Relaxed structures from a DFT study of Ir on Ti's site at the I2 stacking fault on (0001) in Ti (P63/mmc)

They can include metastable forms and reference structures, such as a clean host or a free molecule. Learned potentials proposed many of the starting structures, and made any amorphous part.

A guest at one site (IrTi119), relaxed in r2SCAN:
120
Lattice="8.8077 -5.0851 0 0 10.1703 0 -1.468 -0.8475 23.2781" pbc="T T T"
Ti 5.881 -3.403 2.282
Ti 1.476 -0.859 2.284
Ti 7.315 -0.861 2.292
Ti 4.396 -0.831 2.3
Ti -0.006 1.707 2.284
Ti 2.913 1.682 2.281
Ti 5.881 1.681 2.296
Ti 1.478 4.222 2.3
Ti 7.32 4.226 2.282
Ti 4.397 4.253 2.296
Ti -0.007 6.794 2.282
Ti 2.912 6.766 2.292
Ti 7.339 -2.55 4.612
Ti 4.389 -2.545 4.582
Ti -0.013 -0.007 4.62
Ti 2.917 -0.008 4.623
Ti 5.86 -0.009 4.635
Ti 1.451 2.53 4.623
Ti 4.389 2.534 4.585
Ti 7.327 2.546 4.614
Ti -0.01 5.073 4.582
Ti 2.923 5.079 4.635
Ti 5.868 5.072 4.614
Ti 1.461 7.63 4.612
Ti 5.798 -3.36 6.895
Ti 7.347 -0.853 6.945
Ti 2.967 1.713 6.924
Ti 5.843 1.717 6.946
Ti 4.408 4.202 6.946
Ti 7.391 4.267 6.943
Ti -0.011 6.701 6.895
Ti 2.935 6.789 6.945
Ti 4.356 -0.872 6.964
Ti 1.387 -0.831 6.954
Ti -0.026 1.617 6.954
Ti 1.423 4.209 6.964
Ti 7.305 -2.51 9.229
Ir 0.014 0.008 9.247
Ti 7.325 2.548 9.226
Ti 5.869 5.07 9.226
Ti 1.479 7.582 9.229
Ti 4.401 -2.555 9.293
Ti 2.881 -0.022 9.278
Ti 5.843 0.001 9.264
Ti 1.421 2.506 9.278
Ti 4.376 2.527 9.303
Ti -0.012 5.088 9.293
Ti 2.922 5.06 9.264
Ti 7.412 -4.241 11.484
Ti 0.033 8.539 11.484
Ti 5.94 -1.694 11.611
Ti 4.381 0.817 11.608
Ti 7.342 0.922 11.582
Ti 2.898 3.386 11.608
Ti 4.47 5.898 11.582
Ti 1.503 5.991 11.611
Ti 3.016 -1.735 11.651
Ti 1.509 0.871 11.659
Ti 5.826 3.364 11.66
Ti 0.005 3.479 11.651
Ti 5.913 -3.417 13.898
Ti 1.477 -0.868 13.891
Ti -0.013 1.713 13.891
Ti 2.956 1.707 13.948
Ti 7.389 4.266 13.86
Ti -0.002 6.83 13.898
Ti 4.409 -0.839 13.961
Ti 7.365 -0.809 13.963
Ti 5.879 1.679 13.96
Ti 1.478 4.238 13.961
Ti 4.394 4.251 13.96
Ti 2.982 6.783 13.963
Ti 7.35 -4.233 16.261
Ti 2.936 -1.678 16.291
Ti 5.876 -1.699 16.257
Ti 1.467 0.847 16.264
Ti 4.423 0.852 16.287
Ti 7.357 0.858 16.28
Ti 0.015 3.382 16.291
Ti 2.949 3.404 16.287
Ti 5.889 3.4 16.266
Ti 1.467 5.938 16.257
Ti 4.422 5.942 16.28
Ti 0.01 8.482 16.261
Ti 5.881 -3.379 18.587
Ti 4.418 -0.852 18.598
Ti 1.471 -0.835 18.59
Ti 7.336 -0.849 18.586
Ti 0.012 1.691 18.59
Ti 2.929 1.691 18.582
Ti 5.878 1.711 18.596
Ti 4.42 4.235 18.596
Ti 7.34 4.238 18.574
Ti 1.471 4.252 18.598
Ti 0.014 6.782 18.587
Ti 2.933 6.778 18.586
Ti 7.341 -4.247 20.912
Ti 2.937 -1.703 20.92
Ti 5.882 -1.689 20.925
Ti 7.342 0.837 20.913
Ti 1.477 0.853 20.923
Ti 4.397 0.853 20.917
Ti -0.007 3.395 20.92
Ti 2.937 3.381 20.917
Ti 5.884 3.397 20.926
Ti 1.478 5.939 20.925
Ti 4.396 5.94 20.913
Ti -0.008 8.481 20.912
Ti 5.869 -3.396 23.231
Ti 1.466 -0.853 23.234
Ti 4.397 -0.847 23.239
Ti -0.006 1.696 23.234
Ti 5.869 1.688 23.233
Ti 1.465 4.232 23.239
Ti 4.396 4.238 23.233
Ti -0.007 6.781 23.231
Ti 2.936 -3.389 23.253
Ti -1.466 -0.846 23.255
Ti 2.938 1.696 23.252
Ti -1.467 4.237 23.253

A guest at one site (IrTi119), relaxed in r2SCAN:
120
Lattice="8.8077 -5.0851 0 0 10.1703 0 -1.468 -0.8475 23.2781" pbc="T T T"
Ti 5.876 -3.392 2.309
Ti 1.489 -0.845 2.306
Ti 4.386 -0.837 2.304
Ti 7.335 -0.85 2.263
Ti 0.013 1.712 2.306
Ti 2.931 1.692 2.341
Ti 5.863 1.704 2.299
Ti 1.468 4.217 2.304
Ti 4.408 4.226 2.299
Ti 7.336 4.235 2.265
Ti 0 6.785 2.309
Ti 2.932 6.778 2.263
Ti 4.392 -2.538 4.599
Ti 7.349 -2.536 4.609
Ti -0.061 -0.035 4.572
Ti 5.928 -0.032 4.574
Ti 7.325 2.546 4.608
Ti -0.002 5.072 4.599
Ti 5.867 5.071 4.608
Ti 2.936 5.15 4.574
Ti 1.478 7.633 4.609
Ti 2.937 0.07 4.698
Ti 1.529 2.508 4.698
Ti 4.353 2.513 4.667
Ti 5.862 -3.396 6.926
Ti 7.402 -0.882 6.942
Ti 1.384 -0.815 6.904
Ti 4.483 -0.833 6.905
Ti -0.014 1.606 6.904
Ti 5.855 1.61 6.91
Ti 7.272 4.198 6.942
Ti 1.52 4.299 6.905
Ti 4.321 4.265 6.91
Ti -0.01 6.775 6.926
Ti 2.937 6.851 6.942
Ir 2.932 1.693 7.037
Ti 2.94 0.016 9.148
Ti 1.484 2.538 9.148
Ti 4.407 2.545 9.193
Ti 7.367 -2.58 9.255
Ti 4.425 -2.501 9.264
Ti -0.065 -0.037 9.274
Ti 5.938 -0.041 9.277
Ti 7.308 2.505 9.257
Ti 0.046 5.083 9.264
Ti 5.823 5.076 9.257
Ti 2.934 5.163 9.277
Ti 1.449 7.67 9.255
Ti 4.401 0.847 11.534
Ti 1.478 0.853 11.527
Ti 2.934 3.388 11.534
Ti 7.329 -4.241 11.626
Ti 2.937 -1.669 11.564
Ti 5.886 -1.704 11.633
Ti 7.352 0.846 11.628
Ti 0.023 3.378 11.564
Ti 5.853 3.379 11.579
Ti 1.467 5.949 11.633
Ti 4.408 5.944 11.628
Ti -0.008 8.468 11.626
Ti 7.364 -0.853 13.949
Ti 1.471 -0.839 13.928
Ti 4.401 -0.835 13.93
Ti 0.009 1.694 13.928
Ti 2.942 1.698 13.91
Ti 5.864 1.685 13.934
Ti 1.478 4.228 13.93
Ti 4.392 4.236 13.934
Ti 2.943 6.805 13.949
Ti 5.875 -3.396 13.965
Ti 7.33 4.232 13.951
Ti -0.003 6.786 13.965
Ti 7.346 -4.234 16.282
Ti 2.937 -1.691 16.272
Ti 5.87 -1.69 16.274
Ti 1.472 0.85 16.26
Ti 7.337 0.849 16.284
Ti 4.402 0.85 16.269
Ti 0.004 3.389 16.272
Ti 2.937 3.387 16.269
Ti 5.871 3.39 16.266
Ti 1.471 5.928 16.274
Ti 4.404 5.929 16.284
Ti 0.006 8.479 16.282
Ti 5.873 -3.382 18.599
Ti 7.336 -0.852 18.596
Ti 1.469 -0.837 18.594
Ti 4.411 -0.849 18.591
Ti 0.01 1.691 18.594
Ti 2.93 1.691 18.591
Ti 5.871 1.702 18.595
Ti 1.47 4.245 18.591
Ti 4.409 4.233 18.595
Ti 7.333 4.234 18.592
Ti 0.007 6.777 18.599
Ti 2.93 6.779 18.596
Ti 7.343 -4.239 20.919
Ti 2.934 -1.695 20.918
Ti 5.873 -1.693 20.931
Ti 1.47 0.849 20.937
Ti 7.34 0.845 20.923
Ti 4.4 0.85 20.917
Ti -0.001 3.389 20.918
Ti 2.937 3.386 20.917
Ti 5.876 3.393 20.93
Ti 1.47 5.932 20.931
Ti 4.402 5.934 20.923
Ti 0.001 8.478 20.919
Ti 2.949 -3.379 23.249
Ti 5.875 -3.407 23.245
Ti -1.454 -0.84 23.244
Ti 4.39 -0.84 23.237
Ti 5.869 1.679 23.244
Ti -1.452 4.243 23.249
Ti 1.467 4.222 23.237
Ti 4.389 4.243 23.244
Ti -0.013 6.792 23.245
Ti 1.468 -0.854 23.253
Ti -0.006 1.698 23.253
Ti 2.941 1.698 23.253

A guest at one site (IrTi119), relaxed in r2SCAN:
120
Lattice="8.8077 -5.0851 0 0 10.1703 0 -1.468 -0.8475 23.2781" pbc="T T T"
Ti 0.001 0.001 0.024
Ti 5.819 -3.36 2.26
Ti 7.339 -0.867 2.292
Ti 1.421 -0.821 2.346
Ti 4.387 -0.838 2.295
Ti -0.001 1.641 2.346
Ti 2.99 1.726 2.261
Ti 5.89 1.705 2.295
Ti 1.468 4.218 2.295
Ti 4.421 4.249 2.295
Ti 7.384 4.263 2.339
Ti 0 6.719 2.26
Ti 2.919 6.79 2.292
Ti 7.272 -2.579 4.597
Ti 4.347 -2.512 4.593
Ir 0.002 0.001 4.588
Ti 5.873 0.001 4.599
Ti 2.934 0.077 4.597
Ti 1.534 2.502 4.597
Ti 7.41 2.511 4.598
Ti 4.46 2.575 4.593
Ti -0.002 5.021 4.593
Ti 2.937 5.086 4.599
Ti 5.88 5.162 4.598
Ti 1.403 7.587 4.597
Ti 5.815 -3.36 6.939
Ti 7.346 -0.864 6.914
Ti 1.415 -0.82 6.85
Ti 4.386 -0.848 6.912
Ti -0.003 1.636 6.85
Ti 2.99 1.727 6.937
Ti 5.881 1.708 6.913
Ti 1.459 4.222 6.912
Ti 4.42 4.239 6.913
Ti 7.383 4.263 6.862
Ti -0.002 6.716 6.939
Ti 2.925 6.793 6.914
Ti 7.355 -2.548 9.248
Ti -0.001 0 9.19
Ti 2.924 -0.013 9.247
Ti 5.87 -0.002 9.23
Ti 1.451 2.538 9.247
Ti 2.933 5.084 9.23
Ti 1.471 7.643 9.248
Ti 4.404 -2.545 9.273
Ti 4.401 2.541 9.271
Ti 7.334 2.556 9.25
Ti -0.001 5.087 9.273
Ti 5.881 5.073 9.25
Ti 7.34 -4.237 11.595
Ti 2.934 -1.692 11.609
Ti 5.877 -1.691 11.602
Ti 1.469 0.848 11.593
Ti 4.406 0.842 11.601
Ti 7.336 0.85 11.601
Ti 0.002 3.387 11.609
Ti 2.932 3.394 11.601
Ti 5.874 3.391 11.611
Ti 1.474 5.936 11.602
Ti 4.404 5.928 11.601
Ti 0 8.475 11.595
Ti 5.875 -3.391 13.942
Ti 1.468 -0.846 13.941
Ti 4.406 -0.848 13.948
Ti 7.341 -0.846 13.945
Ti 0.001 1.694 13.941
Ti 2.935 1.695 13.939
Ti 5.871 1.694 13.946
Ti 1.469 4.239 13.948
Ti 4.403 4.238 13.946
Ti 7.343 4.239 13.94
Ti 0 6.783 13.942
Ti 2.938 6.78 13.945
Ti 7.341 -4.24 16.281
Ti 2.936 -1.697 16.283
Ti 5.875 -1.694 16.282
Ti 1.471 0.849 16.277
Ti 4.401 0.849 16.282
Ti 7.341 0.845 16.278
Ti -0.002 3.391 16.283
Ti 2.936 3.387 16.282
Ti 5.876 3.392 16.282
Ti 1.47 5.935 16.282
Ti 4.403 5.935 16.278
Ti -0.002 8.477 16.281
Ti 5.873 -3.39 18.596
Ti 1.468 -0.846 18.596
Ti 4.405 -0.848 18.603
Ti 7.34 -0.848 18.602
Ti 0.001 1.694 18.596
Ti 2.935 1.695 18.602
Ti 5.872 1.696 18.596
Ti 1.468 4.238 18.603
Ti 4.405 4.237 18.596
Ti 7.339 4.237 18.61
Ti 0 6.781 18.596
Ti 2.936 6.78 18.602
Ti 7.34 -4.235 20.929
Ti 2.934 -1.686 20.93
Ti 5.865 -1.701 20.931
Ti 1.462 0.844 20.923
Ti 4.412 0.845 20.93
Ti 7.34 0.854 20.92
Ti 0.007 3.384 20.93
Ti 2.938 3.399 20.93
Ti 5.87 3.389 20.929
Ti 1.459 5.93 20.931
Ti 4.41 5.929 20.92
Ti 0.002 8.474 20.929
Ti 7.341 -0.848 23.23
Ti 2.939 1.697 23.232
Ti 2.936 6.781 23.23
Ti 5.886 -3.397 23.252
Ti 1.456 -0.857 23.253
Ti 4.403 -0.847 23.265
Ti -0.014 1.69 23.253
Ti 5.87 1.709 23.251
Ti 1.468 4.237 23.265
Ti 4.415 4.229 23.251
Ti 0.001 6.796 23.252

A guest at one site (IrTi119), relaxed in r2SCAN:
120
Lattice="8.8077 -5.0851 0 0 10.1703 0 -1.468 -0.8475 23.2781" pbc="T T T"
Ti 2.938 0.057 0.025
Ti 1.518 2.516 0.025
Ti 4.36 2.517 0.011
Ti 5.868 -3.391 2.281
Ti 7.395 -0.877 2.28
Ti 1.401 -0.806 2.279
Ti 4.469 -0.812 2.279
Ti 0.002 1.616 2.279
Ti 5.855 1.618 2.279
Ir 2.927 1.69 2.272
Ti 7.285 4.206 2.279
Ti 1.532 4.276 2.279
Ti 4.329 4.262 2.279
Ti -0.003 6.777 2.281
Ti 2.938 6.842 2.28
Ti 2.937 0.053 4.525
Ti 1.514 2.517 4.525
Ti 4.362 2.518 4.539
Ti 7.357 -2.553 4.581
Ti 4.403 -2.521 4.586
Ti -0.054 -0.031 4.611
Ti 5.923 -0.03 4.61
Ti 7.32 2.531 4.581
Ti 0.018 5.074 4.586
Ti 2.936 5.145 4.61
Ti 5.852 5.074 4.581
Ti 1.468 7.648 4.581
Ti 5.873 -3.392 6.9
Ti 1.484 -0.843 6.908
Ti 4.388 -0.84 6.91
Ti 7.338 -0.85 6.925
Ti 0.011 1.706 6.908
Ti 2.933 1.693 6.854
Ti 5.861 1.703 6.912
Ti 1.467 4.22 6.91
Ti 4.405 4.225 6.912
Ti 7.335 4.235 6.924
Ti -0.001 6.782 6.9
Ti 2.933 6.78 6.925
Ti 4.406 -2.543 9.251
Ti 7.34 -2.546 9.252
Ti -0.001 0 9.257
Ti 2.936 -0.003 9.255
Ti 5.872 0 9.262
Ti 1.466 2.544 9.255
Ti 4.404 2.543 9.256
Ti 7.34 2.539 9.253
Ti 0.001 5.087 9.251
Ti 2.936 5.085 9.262
Ti 5.869 5.088 9.253
Ti 1.465 7.63 9.252
Ti 7.342 -4.237 11.607
Ti 2.937 -1.693 11.606
Ti 5.872 -1.695 11.603
Ti 1.469 0.848 11.602
Ti 4.405 0.849 11.607
Ti 7.341 0.849 11.61
Ti 0.003 3.39 11.606
Ti 2.938 3.391 11.607
Ti 5.87 3.389 11.603
Ti 1.468 5.933 11.603
Ti 4.405 5.933 11.61
Ti 0.002 8.477 11.607
Ti 4.409 -0.85 13.947
Ti 1.47 -0.842 13.949
Ti 7.336 -0.849 13.95
Ti 0.006 1.694 13.949
Ti 2.933 1.693 13.947
Ti 1.468 4.244 13.947
Ti 7.337 4.236 13.947
Ti 2.933 6.778 13.95
Ti 5.873 -3.385 13.951
Ti 5.873 1.701 13.951
Ti 4.41 4.236 13.951
Ti 0.006 6.779 13.951
Ti 7.341 -4.238 16.282
Ti 2.936 -1.695 16.282
Ti 5.874 -1.694 16.29
Ti 1.47 0.848 16.298
Ti 4.404 0.849 16.281
Ti 7.341 0.847 16.288
Ti 0 3.39 16.282
Ti 2.937 3.389 16.281
Ti 5.874 3.392 16.291
Ti 1.47 5.934 16.29
Ti 4.404 5.934 16.288
Ti 0 8.477 16.282
Ti 5.874 -3.4 18.606
Ti 1.468 -0.852 18.605
Ti 4.397 -0.843 18.596
Ti 7.35 -0.843 18.608
Ti -0.004 1.697 18.605
Ti 2.94 1.697 18.604
Ti 5.871 1.685 18.606
Ti 1.468 4.229 18.596
Ti 4.395 4.242 18.606
Ti 7.348 4.242 18.6
Ti -0.008 6.787 18.606
Ti 2.945 6.787 18.608
Ti 7.352 -4.226 20.937
Ti 2.922 -1.687 20.936
Ti 5.872 -1.697 20.912
Ti 7.341 0.85 20.949
Ti 4.395 0.856 20.934
Ti 0 3.374 20.936
Ti 2.939 3.378 20.934
Ti 5.869 3.389 20.914
Ti 1.467 5.934 20.912
Ti 4.406 5.932 20.949
Ti 0.016 8.48 20.937
Ti 1.466 0.847 20.982
Ti 2.934 -3.369 23.245
Ti 4.458 -0.878 23.216
Ti 5.853 1.685 23.25
Ti -1.451 4.226 23.245
Ti 4.386 4.226 23.25
Ti 7.285 4.206 23.216
Ti 1.469 4.3 23.216
Ti 5.89 -3.398 23.25
Ti 0.002 6.8 23.25

A guest at one site (IrTi119), relaxed in r2SCAN:
120
Lattice="8.8077 -5.0851 0 0 10.1703 0 -1.468 -0.8475 23.2781" pbc="T T T"
Ir 0.008 0.005 0.003
Ti 1.422 -0.824 2.22
Ti -0.003 1.644 2.22
Ti 7.382 4.262 2.23
Ti 5.818 -3.359 2.296
Ti 7.34 -0.868 2.268
Ti 4.385 -0.838 2.263
Ti 2.99 1.726 2.297
Ti 5.89 1.706 2.262
Ti 1.466 4.217 2.263
Ti 4.423 4.247 2.262
Ti 0 6.718 2.296
Ti 2.919 6.791 2.268
Ti 0.002 0.001 4.53
Ti 4.403 -2.54 4.597
Ti 7.352 -2.549 4.577
Ti 2.926 -0.01 4.576
Ti 5.869 0.001 4.563
Ti 1.455 2.539 4.576
Ti 4.409 2.545 4.595
Ti 7.338 2.552 4.577
Ti 0.002 5.083 4.597
Ti 2.936 5.083 4.563
Ti 5.879 5.079 4.577
Ti 1.468 7.641 4.577
Ti 5.878 -3.393 6.923
Ti 7.333 -0.852 6.914
Ti 1.473 -0.85 6.917
Ti 4.402 -0.839 6.914
Ti 0.001 1.701 6.917
Ti 2.93 1.692 6.921
Ti 5.88 1.692 6.915
Ti 1.475 4.232 6.914
Ti 4.405 4.246 6.915
Ti 7.335 4.235 6.917
Ti 0.001 6.787 6.923
Ti 2.928 6.777 6.914
Ti -0.001 -0.001 9.244
Ti 4.404 -2.543 9.257
Ti 7.341 -2.542 9.262
Ti 2.936 0.001 9.261
Ti 5.872 -0.001 9.256
Ti 1.469 2.543 9.261
Ti 4.402 2.542 9.258
Ti 7.34 2.544 9.261
Ti 0 5.086 9.257
Ti 2.935 5.086 9.256
Ti 5.873 5.085 9.261
Ti 1.469 7.629 9.262
Ti 7.342 -4.24 11.611
Ti 2.94 -1.696 11.614
Ti 5.873 -1.693 11.611
Ti 1.469 0.848 11.607
Ti 4.405 0.849 11.613
Ti 7.341 0.847 11.608
Ti 0.001 3.394 11.614
Ti 2.938 3.39 11.613
Ti 5.873 3.391 11.612
Ti 1.47 5.933 11.611
Ti 4.404 5.935 11.608
Ti -0.001 8.479 11.611
Ti 5.874 -3.39 13.952
Ti 1.467 -0.845 13.952
Ti 4.406 -0.848 13.958
Ti 7.339 -0.847 13.954
Ti 0.002 1.693 13.952
Ti 2.934 1.694 13.954
Ti 5.873 1.698 13.952
Ti 1.469 4.24 13.958
Ti 4.407 4.237 13.952
Ti 7.339 4.237 13.961
Ti 0.001 6.782 13.952
Ti 2.936 6.779 13.954
Ti 7.34 -4.238 16.292
Ti 2.934 -1.687 16.291
Ti 5.866 -1.701 16.294
Ti 1.463 0.845 16.286
Ti 4.411 0.845 16.291
Ti 7.34 0.853 16.281
Ti 0.005 3.384 16.291
Ti 2.938 3.397 16.291
Ti 5.872 3.39 16.294
Ti 1.46 5.93 16.294
Ti 4.409 5.93 16.281
Ti 0 8.475 16.292
Ti 5.886 -3.399 18.61
Ti 1.454 -0.86 18.611
Ti 4.4 -0.846 18.624
Ti 7.341 -0.848 18.589
Ti -0.018 1.69 18.611
Ti 2.939 1.697 18.591
Ti 5.869 1.707 18.61
Ti 1.467 4.234 18.624
Ti 4.413 4.229 18.61
Ti -0.001 6.797 18.61
Ti 2.936 6.781 18.589
Ti 7.341 4.238 18.663
Ti 2.915 -1.687 20.931
Ti 5.872 -1.717 20.925
Ti 7.339 0.787 20.898
Ti 1.52 0.877 20.897
Ti 4.421 0.859 20.931
Ti -0.003 3.368 20.931
Ti 2.955 3.399 20.931
Ti 1.449 5.944 20.925
Ti 4.351 5.962 20.898
Ti 7.336 -4.295 20.988
Ti 5.916 3.416 20.978
Ti -0.051 8.5 20.988
Ti 5.807 -3.429 23.233
Ti 7.335 -0.909 23.233
Ti 1.46 -0.771 23.232
Ti 4.405 -0.849 23.233
Ti 0.062 1.65 23.232
Ti 2.986 1.724 23.234
Ti 5.944 1.671 23.233
Ti 1.468 4.24 23.233
Ti 4.419 4.312 23.233
Ti -0.066 6.744 23.233
Ti 2.88 6.807 23.233
